Calculations on Ti on Al sites at the coincidence-matched interface of bilayer graphene with NiAl(110) (a single solute atom per 1.04 nm², 9:20 in-plane cell ratio, misoriented by 30°, graphene strained 0.8%/-1.2%) with r²SCAN+rVV10 (remark: not checked against measurements; an idealized interface, with no sites tried inside the graphene) yield a substitutional-solute segregation energy to the NiAl fracture surface from bulk NiAl (negative for favorable segregation) of -0.17 eV.

Calculations on molybdenum substituted for nickel at the coincidence-site-lattice (CSL) interface of NiAl(110) and Ru(0001) (A = 0.93 nm² per solute, coincidence lattice of 8:15 surface meshes, azimuthal rotation 30°, Ru strained by -0.2% and -2.2%) with DFT (r2SCAN) (remark: not checked against measurements; an idealized interface, with no sites tried inside the Ru; the conductor would break within itself first) yield a substitutional-solute segregation energy to the NiAl fracture surface from bulk NiAl (negative for favorable segregation) of -0.12 eV.